formula; space group; theory; remark; Pugh's ratio B/G; longitudinal sound velocity [km/s]; shear sound velocity [km/s]; mean sound velocity vm [km/s]; T_Debye [K]; minimum lattice thermal conductivity κ_min [W/(m K)]
tetragonal LaFeCoP₂; I4̄m2, tetragonal; r²SCAN; metallic, and in good metals electrons carry most of the heat; 1.64; 6.09; 3.53; 3.92; 465; 1.2
triclinic Ag₃CuS₂; P1, triclinic; r²SCAN; -; 4.79; 2.90; 1.17; 1.33; 143; 0.38
tetragonal Sc₅CoNi₄; P4/mmm, tetragonal; r²SCAN; metallic, and in good metals electrons carry most of the heat; 2.18; 5.72; 3.05; 3.41; 407; 1.1
orthorhombic K₂NbO₂F₃; Pnma, orthorhombic; r²SCAN; -; 1.54; 4.55; 2.68; 2.97; 351; 0.87